BaP2Pb2 in R-3m was studied in HSE06 with spin-orbit coupling, where its band gap by HSE06 with spin-orbit coupling equals 0.19 eV and its inversion energy by HSE06 (negative if inverted) equals 0.19 eV.
Within HSE06 with spin-orbit coupling, PoSn in R-3m is found to have a band gap by HSE06 with spin-orbit coupling of 0.00 eV, an inversion energy by HSE06 (negative if inverted) of -0.87 eV and a topological band gap by HSE06 of 0.00 eV.
Within HSE06 with spin-orbit coupling, AuKPo in P63/mmc is found to have a band gap by HSE06 with spin-orbit coupling of 0.61 eV and a topological band gap by HSE06 of 0.00 eV.
AgNaPd in F-43m was studied in HSE06 with spin-orbit coupling, where its band gap by HSE06 with spin-orbit coupling equals 0.00 eV, its inversion energy by HSE06 (negative if inverted) equals -0.09 eV and its topological band gap by HSE06 equals 0.00 eV.
Within HSE06 with spin-orbit coupling, NaCl-type BiLa is found to have a band gap by HSE06 with spin-orbit coupling of 0.00 eV, an inversion energy by HSE06 (negative if inverted) of -0.26 eV and a topological band gap by HSE06 of 0.00 eV.
Within HSE06 with spin-orbit coupling, AgS3Ta in Cmcm is found to have a band gap by HSE06 with spin-orbit coupling of 0.31 eV, an inversion energy by HSE06 (negative if inverted) of 0.73 eV and a topological band gap by HSE06 of 0.00 eV.
O3PoRa in Pm-3m was studied in HSE06 with spin-orbit coupling, where its band gap by HSE06 with spin-orbit coupling equals 0.97 eV, its inversion energy by HSE06 (negative if inverted) equals -2.37 eV and its topological band gap by HSE06 equals 0.97 eV.
Ba2Pb in P42/mnm was studied in HSE06 with spin-orbit coupling, where its band gap by HSE06 with spin-orbit coupling equals 0.00 eV, its inversion energy by HSE06 (negative if inverted) equals -0.72 eV and its topological band gap by HSE06 equals 0.00 eV.
Within HSE06 with spin-orbit coupling, BiO2Pb2 in P21/m is found to have a band gap by HSE06 with spin-orbit coupling of 0.33 eV and a topological band gap by HSE06 of 0.33 eV.
Within HSE06 with spin-orbit coupling, rock salt SnTe in Fm-3m is found to have a band gap by HSE06 with spin-orbit coupling of 0.00 eV, an inversion energy by HSE06 (negative if inverted) of 0.00 eV and a topological band gap by HSE06 of 0.00 eV.
BaLi2Pb in Pmmn was studied in HSE06 with spin-orbit coupling, where its band gap by HSE06 with spin-orbit coupling equals 0.00 eV, its inversion energy by HSE06 (negative if inverted) equals 0.32 eV and its topological band gap by HSE06 equals 0.00 eV.
Bi3GaMgTe in P-3m1 was studied in HSE06 with spin-orbit coupling, where its band gap by HSE06 with spin-orbit coupling equals 0.00 eV and its topological band gap by HSE06 equals 0.00 eV.
Within HSE06 with spin-orbit coupling, CaCuN in P42/mmc is found to have a band gap by HSE06 with spin-orbit coupling of 1.39 eV, an inversion energy by HSE06 (negative if inverted) of 1.42 eV and a topological band gap by HSE06 of 0.00 eV.
AuCaP in P63/mmc was studied in HSE06 with spin-orbit coupling, where its band gap by HSE06 with spin-orbit coupling equals 0.00 eV and its topological band gap by HSE06 equals 0.00 eV.
Within HSE06 with spin-orbit coupling, Bi2In2Se3Te2 in R-3m is found to have a band gap by HSE06 with spin-orbit coupling of 0.28 eV and an inversion energy by HSE06 (negative if inverted) of -0.56 eV.
Within HSE06 with spin-orbit coupling, TlAuS2 in I-42d is found to have a band gap by HSE06 with spin-orbit coupling of 0.12 eV, an inversion energy by HSE06 (negative if inverted) of -0.98 eV and a topological band gap by HSE06 of 0.12 eV.
Within HSE06 with spin-orbit coupling, RbNaZn2Bi2 in P-3m1 is found to have a band gap by HSE06 with spin-orbit coupling of 0.00 eV, an inversion energy by HSE06 (negative if inverted) of -0.30 eV and a topological band gap by HSE06 of 0.00 eV.
Within HSE06 with spin-orbit coupling, Tl4AgTe2I in I4/mcm is found to have a band gap by HSE06 with spin-orbit coupling of 0.08 eV, an inversion energy by HSE06 (negative if inverted) of 0.08 eV and a topological band gap by HSE06 of 0.00 eV.
Within HSE06 with spin-orbit coupling, Ba3SSi in Pm-3m is found to have a band gap by HSE06 with spin-orbit coupling of 0.00 eV and a topological band gap by HSE06 of 0.00 eV.
AuBiNa2 in Cmcm was studied in HSE06 with spin-orbit coupling, where its band gap by HSE06 with spin-orbit coupling equals 0.39 eV, its inversion energy by HSE06 (negative if inverted) equals 0.41 eV and its topological band gap by HSE06 equals 0.00 eV.
tetragonal OPd was studied in HSE06 with spin-orbit coupling, where its band gap by HSE06 with spin-orbit coupling equals 0.84 eV, its inversion energy by HSE06 (negative if inverted) equals 0.84 eV and its topological band gap by HSE06 equals 0.00 eV.
SrThCu2Sn2 in P-3m1 was studied in HSE06 with spin-orbit coupling, where its band gap by HSE06 with spin-orbit coupling equals 0.00 eV, its inversion energy by HSE06 (negative if inverted) equals -0.30 eV and its topological band gap by HSE06 equals 0.00 eV.
Within HSE06 with spin-orbit coupling, CuW2N3 in P63/mmc is found to have a band gap by HSE06 with spin-orbit coupling of 0.00 eV.
Within HSE06 with spin-orbit coupling, Ag2HgSnTe4 in I-42m is found to have a band gap by HSE06 with spin-orbit coupling of 0.00 eV and a topological band gap by HSE06 of 0.00 eV.
Within HSE06 with spin-orbit coupling, CdO3Pb in Pm-3m is found to have a band gap by HSE06 with spin-orbit coupling of 0.00 eV and an inversion energy by HSE06 (negative if inverted) of 1.34 eV.
Bi2I2Mg in P-3m1 was studied in HSE06 with spin-orbit coupling, where its band gap by HSE06 with spin-orbit coupling equals 0.00 eV and its topological band gap by HSE06 equals 0.00 eV.
Within HSE06 with spin-orbit coupling, BaO3Po in Pm-3m is found to have a band gap by HSE06 with spin-orbit coupling of 0.98 eV, an inversion energy by HSE06 (negative if inverted) of -2.42 eV and a topological band gap by HSE06 of 0.98 eV.
Within HSE06 with spin-orbit coupling, O3RaSe in Pm-3m is found to have a band gap by HSE06 with spin-orbit coupling of 0.24 eV, an inversion energy by HSE06 (negative if inverted) of -2.06 eV and a topological band gap by HSE06 of 0.24 eV.
BiHgK in P3m1 was studied in HSE06 with spin-orbit coupling, where its band gap by HSE06 with spin-orbit coupling equals 0.72 eV.
Within HSE06 with spin-orbit coupling, KPb in R-3m is found to have a band gap by HSE06 with spin-orbit coupling of 0.12 eV, an inversion energy by HSE06 (negative if inverted) of -2.67 eV and a topological band gap by HSE06 of 0.00 eV.
Within HSE06 with spin-orbit coupling, Sb2SeSn4 in R-3m is found to have a band gap by HSE06 with spin-orbit coupling of 0.00 eV, an inversion energy by HSE06 (negative if inverted) of -1.01 eV and a topological band gap by HSE06 of 0.00 eV.
Within HSE06 with spin-orbit coupling, NaTh3PbAs3 in Pm-3m is found to have a band gap by HSE06 with spin-orbit coupling of 0.00 eV and a topological band gap by HSE06 of 0.00 eV.